{"compound": "Ca₂CoAl₄Ge₂", "space_group": "#139", "method": "DFT-r2SCAN", "Drude plasma frequency in the a direction [eV]": 3.5, "Drude plasma energy ħω_p in the c direction [eV]": 1.7}
{"compound": "SrAu₂Si₂", "space_group": "#139", "method": "DFT-r2SCAN", "Drude plasma frequency in the a direction [eV]": 5.4, "Drude plasma energy ħω_p in the c direction [eV]": 6.2}
{"compound": "MgNb₂B₆", "space_group": "#191", "method": "DFT-r2SCAN", "free-carrier plasma frequency [eV]": 4.5, "⟨v_F²⟩^(1/2) [×10⁶ m/s]": 0.64, "electron–phonon coupling-weighted log-average phonon energy ħω_log [meV]": 40, "λ-weighted rms phonon frequency √⟨ω²⟩ [meV]": 54, "λ⟨(ħω)²⟩ [meV²]": 890, "λ-weighted median phonon energy [meV]": 30}
{"compound": "MnAu₂", "space_group": "#139", "method": "DFT-PBEsol", "majority-spin plasma energy [eV]": 5.8, "majority-spin density of states at the Fermi level [per eV per atom]": 0.15, "majority-spin electron–phonon coupling constant λ": 0.15, "electron–phonon transport coupling constant λtr for majority-spin carriers": 0.14, "ωp for minority-spin electrons [eV]": 2.9, "density of states at the Fermi energy in the minority spin channel [per eV per atom]": 0.15}
{"compound": "SrZr₄Se₈", "space_group": "#166", "method": "DFT-r2SCAN", "free-carrier plasma frequency [eV]": 2.7, "⟨v_F²⟩^(1/2) [×10⁶ m/s]": 0.46, "DOS at EF summed over both spin channels [per eV per atom]": 0.38, "λ": 0.48, "transport EPC parameter": 0.75, "phonon energy at which the cumulative transport electron-phonon coupling reaches half its total [meV]": 9.5}
{"compound": "LaPtGe2", "space_group": "Cmcm", "method": "DFT-r2SCAN", "free-carrier plasma frequency [eV]": 4.4, "⟨v_F²⟩^(1/2) [×10⁶ m/s]": 0.67, "electron–phonon coupling-weighted log-average phonon energy ħω_log [meV]": 11, "λ-weighted rms phonon frequency √⟨ω²⟩ [meV]": 14, "λ⟨(ħω)²⟩ [meV²]": 97, "λ-weighted median phonon energy [meV]": 11}
{"compound": "CaAg2", "space_group": "Imma", "method": "DFT-r2SCAN", "free-carrier plasma frequency [eV]": 5.3, "⟨v_F²⟩^(1/2) [×10⁶ m/s]": 0.84, "electron–phonon coupling-weighted log-average phonon energy ħω_log [meV]": 9.0, "λ-weighted rms phonon frequency √⟨ω²⟩ [meV]": 12, "λ⟨(ħω)²⟩ [meV²]": 30, "λ-weighted median phonon energy [meV]": 9.8}
{"compound": "Zr2SnC MAX phase", "space_group": "P63/mmc", "method": "PBEsol + SOC", "free-carrier plasma frequency [eV]": 4.7, "⟨v_F²⟩^(1/2) [×10⁶ m/s]": 0.55, "DOS at EF summed over both spin channels [per eV per atom]": 0.47, "λ": 0.45, "transport EPC parameter": 0.42, "phonon energy at which the cumulative transport electron-phonon coupling reaches half its total [meV]": 21}